Simulation summary

formula & symmetry & case & functional & result \\
\hline
CdPt5Pd2 & I4/mmm & +5.4% shear strain between [001] and [100] & HISS & theoretical band gap 0.0 eV \\
Rb3SiTe3 & C2/m & - & DFT (r2SCAN) & transverse sound velocity vt of the polycrystalline aggregate 1.515 km s⁻¹; elastic Debye temperature θD 144.4 K \\
CNTiZr & P4/mmm & - & optB88-vdW & softest optical mode frequency at q = 0 (negative if unstable) 236.2 cm^-1 \\
CsRbSeTe & P3m1 & - & sX-LDA & electron band mass 0.26 mₑ \\
Al4SSe5 & C2/m & - & DFT (r2SCAN) & electron band mass 0.23 mₑ \\
Ni7Pt & P-6m2 & +2.4% biaxial strain parallel to (0001) & hybrid DFT (HSE06) & theoretical band gap 0.0 eV \\
Ge3VZr4 & I4/mcm & - & DFT (PBEsol) & atomic volume 18 Å^3/atom \\
Co3Sc2Si & P6_3/mmc & - & HSE12s & density of states within about 0.4 eV of the Fermi energy 0.373 states/eV per atom \\
As4BeGe2Sn & I-42m & - & DFT (r2SCAN) & density of states within about 0.2 eV of the Fermi energy 0.413 states/eV per atom \\
F8TlV & Amm2 & uniaxial strain ε = -1% along [001] & evGW0@r²SCAN & theoretical band gap 4.6 eV \\
C2H6N4Se2 & P2_1/c & - & DD-RSH-CAM & theoretical band gap 3.2 eV \\
CuGeP3Si & Cm & -0.75% biaxial strain parallel to (100) & DFT (PBEsol) & atomic volume 18 Å^3/atom \\